Simulation summary

crystal  symmetry  case  method  remark  result
monoclinic ZrO2  P21/c  complex of substitutional tantalum on the zirconium site and substitutional magnesium on the zirconium site (Ta_Zr–Mg_Zr)  HSE06  the host may rearrange around Mg_Zr–Ta_Zr(+2); the host may rearrange around Mg_Zr(+2)  E_bind for Fermi level at the host's own trapped hole's level (> 0 is attractive) -0.02 eV
low quartz (SiO2)  -  complex of substitutional nitrogen on the oxygen site and substitutional boron on the silicon site (N_O–B_Si)  r2SCAN  -  E_bind for B_Si^{0} + N_O^{+} → (B_Si-N_O)^{+} (> 0 is attractive) 2.51 eV; E_bind for B_Si^{0} + N_O^{0} → (B_Si-N_O)^{0} (> 0 is attractive) 1.37 eV; E_bind for B_Si^{-} + N_O^{0} → (B_Si-N_O)^{-} (> 0 is attractive) 0.22 eV; E_bind for B_Si^{-} + N_O^{-} → (B_Si-N_O)^{2-} (> 0 is attractive) -1.76 eV
monoclinic HfO2  P21/c  complex of substitutional sulfur on the oxygen site and substitutional carbon on the oxygen site (S_O–C_O)  r2SCAN  a level of C_O–S_O may be missing  E_bind for C_O^{2+} + S_O^{0} → (C_O-S_O)^{2+} (> 0 is attractive) 1.79 eV; E_bind for C_O^{+} + S_O^{0} → (C_O-S_O)^{+} (> 0 is attractive) 2.09 eV; E_bind for C_O^{0} + S_O^{0} → (C_O-S_O)^{0} (> 0 is attractive) 2.02 eV; E_bind for C_O^{2-} + S_O^{0} → (C_O-S_O)^{2-} (> 0 is attractive) 0.23 eV
4H-SiC  P63mc  complex of substitutional nitrogen on the carbon site and substitutional fluorine on the carbon site (N_C–F_C)  r2SCAN  F_C–N_C(+4) may not be converged  E_bind for F_C^{3+} + N_C^{+} → (F_C-N_C)^{4+} (> 0 is attractive) -1.18 eV